Calculated properties

Within DFT-PBEsol, zinc-blende ZnS in F-43m is found to have a G<sub>VRH</sub> of 34.54 GPa, an E<sub>Hill</sub> of 90.58 GPa, a C11 of 107.8 GPa, a C12 of 66.07 GPa and a C44 of 48.40 GPa. Experimentally, it has a shear modulus of 31.5 GPa (sphalerite, 298 K, isotropic average), a Young's modulus of 74 GPa (polycrystal, CVD, treated at high temperature and pressure), a C11 of 107.9 GPa (cubic, single crystal, 298 K), a C12 of 65.3 GPa (zincblende, 300 K) and a C44 of 43.6 GPa (sphalerite, single crystal, 298 K).